First-principles data

Q: What does r²SCAN+rVV10 give for Cs3NaU2Se6 [C2/m]?
A: The states at the Fermi level per eV per atom of its element (U 6d) is 0.055, the states at the Fermi level per eV per atom of its element (U 5f) is 0.85 and the states at the Fermi level per eV per atom of its element (Se 4p) is 0.040.